Computed values

Compound & Space group & Case & Theory & Remark & Result \\
\hline
Sc4Ag2ZnAl & R-3m & neutral Ag vacancy, 32-atom cell, from the pure elements & r2SCAN+SOC & doubtful: it includes the strain energy of another functional's geometry & formation energy 1.45 eV \\
Pd4Cu3Al2 intermetallic & P-3m1, #164 & (10-11) facet, 9.9 Å film & PET-OMat-S (machine-learned potential) & - & surface energy 1.70 J/m² \\
CaNi4Sn2 intermetallic & I4/mcm, #140 & iron incorporated on the nickel sublattice, 1 in 16 & GGA-PBEsol & doubtful & net spin moment of the cell 2.63 μB \\
Ca2MnI6 (calcium manganese iodide) & R-3, #148 & freestanding sheet, 2 layers & HISS & - & ionization energy 7.39 eV \\
Ti2NbPd8 & P-1 & Cu substituting for Pd (site 1 of 4), 1 in 24 & BEEF-vdW & - & density of states within about 0.4 eV of the Fermi level 0.630 states/eV per atom \\
La6PSb5 & C2/m, #12 & - & r²SCAN & - & density of states within about 0.4 eV of the Fermi level 0.139 states/eV per atom \\
MoIr3 intermetallic & P63/mmc, #194 & titanium incorporated on the iridium sublattice, 1 in 18 & LDA & - & density of states within about 0.4 eV of the Fermi level 0.704 states/eV per atom \\
CoCu2Al4 intermetallic & C2/m, #12 & - & EAM (force field) & doubtful: it relaxed to a cell whose proportions differ from the given one's by over 8% & shear modulus (Hill average) 35.93 GPa; Young's modulus (Hill average) 96.15 GPa; Poisson's ratio (Hill average) 0.338; longitudinal speed of sound in a polycrystal 5.542 km/s; transverse speed of sound in a polycrystal 2.742 km/s; elastic Debye temperature 375.0 K \\
Zr2TiNi4Sb4 (zirconium titanium nickel antimonide) & I-42m, #121 & bismuth incorporated on the antimony sublattice (site 1 of 2), 1 in 12 & HSE & doubtful: it includes the strain energy of another functional's geometry & substitution energy 0.78 eV \\
Sn7GeTe8 & Cm, #8 & - & HSE & - & computed band gap 0.33 eV \\
BaAuAgGe2 (barium gold silver germanide) & I-4m2, #119 & (100) facet, 9.1 Å film & r²SCAN & - & mean distance to the nearest neighbour 2.743 Å; distance between the film's outermost nuclei 7.241 Å; shortest distance between two atoms 2.486 Å \\
RhNi4CuAl6 & Amm2 & neutral H interstitial, 24-atom cell & GGA-PBEsol & - & density of states within about 0.4 eV of the Fermi level 0.356 states/eV per atom \\
FeCo2Pt3Ni2 intermetallic & P4mm, #99 & - & GGA-PBEsol & - & magnetic moment 1.07 μB per atom \\
Cu2ZnBr4 (copper zinc bromide) & P-42m, #111 & - & BLYP & - & elastic constant C33 31.90 GPa; elastic constant C44 15.75 GPa; Poisson's ratio (Hill average) 0.331; longitudinal speed of sound in a polycrystal 2.902 km/s; transverse speed of sound in a polycrystal 1.458 km/s; elastic Debye temperature 161.4 K \\
HfZrAg intermetallic & P4/nmm, #129 & (100) facet, 6.2 Å film & HSE & doubtful: it includes the strain energy of another functional's geometry & surface energy 1.71 J/m² \\
Rb2AgNbS4 & Fddd & (010) surface, 16.9 Å film & r2SCAN+D3(BJ)-ATM & - & ionization energy 5.04 eV \\
Li4CuCl5 & R3m & neutral Cl vacancy (site 4 of 5), 40-atom cell & SCAN & - & computed widest gap near the Fermi level 0.818 eV; computed gap between filled and empty levels 0.818 eV \\
Mn2Zn5Ga & Pbam & - & r²SCAN & - & density of states within about 0.4 eV of the Fermi level 0.382 states/eV per atom; spin polarisation near the Fermi level -34.27 %; largest spin moment on one atom 3.523 μB \\
Na2AgTlF6 (sodium silver thallium fluoride) & R3, #146 & neutral thallium interstitial, 30-atom cell & r²SCAN & - & largest shift of a host atom 1.944 Å \\
PtTeSe4 & P-1, #2 & freestanding sheet, 3 layers & optB88-vdW & - & ionization energy 5.22 eV \\
ScInSe2 (scandium indium selenide) & R-3m, #166 & (11-20) facet, 9.6 Å film & HSE & - & computed smallest direct gap 1.350 eV \\
CaCo4Sn6 & I-42m & - & GGA-PBEsol & - & computed band gap 0.00 eV \\
Au2SnSb & R3m & (11-20) surface, 4.1 Å film & GGA-PBEsol & - & work function 4.56 eV \\
Fe2Pt5Ni3 & P4/mmm & (101) surface, 10.6 Å film & HSE & - & work function 4.38 eV \\